## Zr_Co defect 1.9 Å beneath the Co/Si-terminated (110) surface of CoSi2, optimized geometry has Zr off its nominal site
RPBE on rescaled rev-vdW-DF2 geometries results
remark: the same calculation in rev-vdW-DF2 missed its lab check on pure metals; a host atom moved far off its site
energy to replace one cobalt atom with zirconium, using solid zirconium and ferromagnetic solid cobalt as reservoirs: 0.98 eV
segregation energy ΔE_seg referenced to a like site 3.8 Å beneath the surface (negative values favour this site): -1.00 eV

## clean (110)-oriented InP surface, surface P atom (bonded to 3 In, and to Si of the adsorbate; 0.4 Å below the adsorbate-free surface's top heavy atom) beside reacted SiCl4 (split into Cl3Si (on P) and Cl (on In)), adsorbed at a surface density of 0.68 × 10¹⁴ per cm²
r2SCAN+rVV10 results
remark: other products may be lower
shortest P–In bond length: 2.57 Å
P-In bond length (max): 2.68 Å
phosphorus–silicon bond distance to the adsorbate: 2.20 Å

## diamond-cubic Ge, B–S defect pair (BGe–SGe), at the measured lattice, charge 0, spin 1/2, about Cs symmetry, nucleus: Ge with 4 Ge at 2.45 Å, 6.12 Å from the atom with the most spin, mean of 2 alike
DD-PBE0 on HSE06 geometries results
remark: the isotropic part lacks core polarization
⁷³Ge isotropic HF parameter a: -12.5 MHz
uniaxial part (A∥ − A_iso)/2 of the Ge-73 hyperfine tensor: -1.04 MHz

## Ru in P6_3/mmc, no. 194, pair of substitutional silicon (replacing ruthenium) and interstitial nitrogen atoms, periodic simulation cell of 96 sites
RPBE on rescaled r2SCAN geometries results
remark: not checked against measurements; the interaction reaches far, so further shells and periodic images may matter
E_bind for the most energetically favourable geometry found (positive if bound): 0.448 eV

## α-cristobalite SiO2(101) with 4.9 single silanols per nm², band of the antisymmetric C-H stretch of CH3 bonded to Mo (one mode per cell) at the reacting site after the step O-MoCl4* + AlMe3 → O-MoMeCl3* + AlMe2Cl (earlier: MoCl5 binds at O-H and loses Cl as HCl), 1.6 nm² cell
r2SCAN+rVV10 results
remark: such values missed their lab check in r2SCAN+rVV10; the product may have lower forms
harmonic normal-mode frequency: 3159 cm-1
anharmonic frequency (Morse estimate): 3032 cm-1
harmonic frequency with H replaced by D: 2344 cm-1

## gaseous Co(SiH3)(CO)3⁺, doublet, rearranged, cation of: tricarbonyl(silyl)cobalt
ωB97X-D3(BJ) results
Co partial atomic charge (Hirshfeld): 0.20 e
Hirshfeld spin population ρ_spin(Co): 1.15

## amorphous In-Ga-Zn oxide (In:Ga:Zn = 2:1:3), O atom (bonded to 2 Ga and 1 Zn; 3.23 Å from the defect) at an O vacancy (charge +2; the missing O was bonded to 2 In and 2 Zn; nearest metals Zn at 2.1 Å, In at 2.3 Å, In at 2.3 Å, Zn at 2.4 Å and Zn at 3.5 Å)
DFT (r2SCAN) results
remark: not checked against measurements; a learned potential made the glass; without the cell's charged background, about 0.2 eV higher per unit of positive charge; with the core hole its sign may differ
initial-state O 1s binding energy relative to the average for oxygen in the defect-free film: -0.08 eV
defect-induced initial-state shift in the O 1s binding energy of the same atom: 0.18 eV

## cleavage of one H atom from adsorbed CH3C(O)CHC(CH2)O to form CH2C(O)CHC(CH2)O* and H* on the Sc/Si termination of ScSi(010) (axes chosen so that c < a < b)
r2SCAN+rVV10//rev-vdW-DF2 results
remark: not checked against measurements
reaction energy at infinite separation of the adsorbed species: -0.08 eV

## reaction HfCpCl3* + SiH3* → HfCpCl2* + SiH3Cl* on Si-terminated HfSi(210) (axes b < c < a)
optB88-vdW//rev-vdW-DF2 results
remark: this method puts whole depositions too far uphill
reaction energy at infinite separation of the adsorbed species: 0.14 eV

## a bilayer of SnSSe (Se-Sn-S from the bottom) on HfSe2 in AbC BcA stacking, sites lettered from the bottom, anions in capitals, strained to a common lattice
rev-vdW-DF2 results
remark: not checked against measurements
vacuum-aligned VBM (upper-side vacuum): -6.119 eV
conduction band edge with respect to the vacuum level above the slab: -5.753 eV

## an O vacancy in amorphous In-Sn-Zn oxide (In:Sn:Zn = 4:1:1), mean over sites
hybrid DFT (HSE06) results
remark: a learned potential made the glass; not checked against measurements
minimum single-hop barrier for vacancy migration, q = +2: 0.64 eV

## reaction Ru(Me-amd)2* → Ru(Me-amd)* + Me-amd* on Al/Ru-terminated RuAl(110), Me-amd: N,N'-dimethylacetamidinate
harmonic transition-state theory on r2SCAN+rVV10//rev-vdW-DF2 results
remark: the same calculation in rev-vdW-DF2 missed its lab check on barriers; the barrier may be far too high, as the path may not begin at the reactant's lowest pose; the slab's lower magnetic state isn't used
lg(k_fwd/s⁻¹) at 200 °C: -6.6
lg(k_fwd/s⁻¹) at 300 °C: -3.0
lg(k_fwd/s⁻¹) at 400 °C: -0.5
base-10 logarithm of the per-site reverse rate constant in s⁻¹ at 300 °C and unit coverages: -1.5

## SiHMe3 adsorbed on bare bixbyite Y2O3(111), coverage 0.52 per nm², intact
RPBE-D3//r2SCAN+rVV10 results
remark: not checked against measurements; at best metastable, as a reacted form is lower in r2SCAN+rVV10
adsorption energy E_ads (negative = exothermic): -0.82 eV

## reaction Zr(CH3)2Cp2* → Zr(CH2)(CH3)Cp2* + H* on Si-terminated ZrSi2(021) (axes c < a < b)
RPBE//rev-vdW-DF2 results
remark: this method puts whole depositions too far uphill
reaction energy at infinite separation of the adsorbed species: -0.64 eV

## B-for-Si substitution at the Ti(0001)/Si-terminated CoSi2(111) CSL interface, 1 solute per 0.86 nm², 7:12 surface unit cell match, twist angle 10.9°, Ti strain -2.2% and -2.2%
DFT (PBEsol) results
remark: not checked against measurements; an idealized interface, with no sites tried inside the Ti; the partner has distorted; may depend strongly on the coverage; the interface was relaxed in a higher electronic state
ΔE_seg for the lowest-energy segregation site, bulk CoSi2 substitutional reference (negative = attractive): -1.55 eV

## zinc-blende GaAs, Be–vacancy defect pair (BeGa–VAs), net magnetization 0 μB (q = +2), 1 μB (q = +1)
HISS results
remark: one charge is never the lowest (negative U)
mass-weighted lattice relaxation ΔQ between the +2 and +1 charge states: 4.68 amu^½ Å
largest atom displacement on changing charge state, +2/+1: 0.31 Å

## near-interfacial O_i defect in an a-HfO2/a-Al2O3 stack, 3.1 Å from interface 1 in a-HfO2, coordinated by 2 Hf and 1 O in the +2 charge state and by 3 Hf in the -2 charge state
TASK results
remark: one site in one model; includes a wider rearrangement of the stack; the defect moves or rebonds away from this site; not converged with the cell's size; the same calculation in HSE06 missed its lab check
effective electron correlation energy, U_eff, of the defect in charge state +1: 0.11 eV
effective electron correlation energy, U_eff, of the defect in charge state 0: 0.94 eV
effective electron correlation energy, U_eff, of the defect in charge state -1: -0.65 eV

## non-polar orthorhombic (Pbcn) HfO2 with Sr on 6.25% of the cation sites and Mo on 6.25% of the cation sites, stress-free, one quasi-random Hf28Sr2Mo2O64 cell
DFT (PBEsol) results
remark: not checked against measurements
shortest axis of the pseudocubic unit cell: 4.982 Å
middle pseudocubic lattice parameter: 5.156 Å
length of the longest pseudocubic cell edge: 5.625 Å

## (110) face of GaP with no preadsorbed species, etch step *PH2 + *PH → *P + PH3(g) (PH3 forming from PH2 and a neighbouring PH; once the site has reacted with 3 HCl), supercell cross-section 1.25 nm²
transition-state theory on HSE06-D3(BJ)//r2SCAN+rVV10 results
remark: not checked against measurements; the initial surface may have a lower form; the products lie above the transition state
decadic logarithm of the rate coefficient in s⁻¹ for passage over the barrier at 25 °C: -17.6
decadic logarithm of the rate coefficient in s⁻¹ for passage over the barrier at 250 °C: -4.0
decadic logarithm of the rate coefficient in s⁻¹ for passage over the barrier at 600 °C: 3.3

## hexagonal La2O3 in P-3m1, Co on La's site, charge +2, spin 3, about Cs symmetry, nucleus: O with 1 Co at 1.84 Å and 3 La at 2.40 Å, 1.84 Å from the atom with the most spin
DD-PBE0 on HSE06 geometries results
remark: a lower, rearranged state exists
isotropic hyperfine interaction with the oxygen-17 nucleus: -11.0 MHz
anisotropic ¹⁷O hyperfine coupling constant b (A∥ = a + 2b): -4.37 MHz
eQV_zz/h at the ¹⁷O nucleus: -3.65 MHz
Voronoi spin population of the atom: 0.335 electrons

## NbSi2 in P6_222, no. 180, beryllium impurity atoms dissolved, chemical potentials bounded by the elemental phases or spontaneous vacancy formation, competing compounds not considered
optB86b-vdW on r2SCAN geometries results
remark: not checked against measurements
equilibrium activation energy for diffusion by the interstitial mechanism, relative to its most stable site (Nb-rich limit): 2.95 eV
equilibrium activation energy for diffusion by the interstitial mechanism, relative to its most stable site (Si-rich limit): 2.15 eV

## VN in P-6m2, no. 187, substitutional Pd impurity at the N site (Pd_N), chemical potentials bounded by the elemental phases or spontaneous vacancy formation, competing compounds not considered
RPBE on r2SCAN geometries results
remark: not checked against measurements
Pd impurity formation energy in the V-rich limit, referenced to bulk Pd: 6.89 eV
Pd impurity formation energy in the N-rich limit, referenced to bulk Pd: 8.83 eV

## first transition state in the aqueous oxidation of the Si-Si bond of SiH(OSiH3)(SiH3)-SiH3 (a cluster model of silicon's native oxide) by H2SO5, 3 further explicit waters, etchant at 1 mol/L, its parts already together, multistep oxidation; at this point: Si-O forms and H transfer
ωB97M-V/SMD//B3LYP-D4 results
Wiberg bond index of the Si–Si bond to the leaving group: 0.97
partial charge on the central Si from IAO population analysis: 0.62 e
leaving-silicon IAO charge: 0.42 e
WBI of the forming Si–O bond: 0.16

## the gas-phase reaction Ru(C2H5)Cp(CO)2 + Si(NH2)(OSiH3)3 → Ru(NH2)Cp(CO)2 + Si(OSiH3)3(CH2CH3), second reactant: a molecular model of an amino group on oxide; surface modeled: silicon oxynitride
transition-state theory with Eckart tunneling on PW6B95-D3(BJ)//ωB97X-D3(BJ) results
remark: not checked against measurements; part of the path wasn't followed, so the barrier may be higher
log10(k∞/cm³ molecule⁻¹ s⁻¹) at 100 °C: -51.1
log10(k∞/cm³ molecule⁻¹ s⁻¹) at 200 °C: -44.1
log10(k∞/cm³ molecule⁻¹ s⁻¹) at 300 °C: -39.6
log10(k∞/cm³ molecule⁻¹ s⁻¹) at 400 °C: -36.4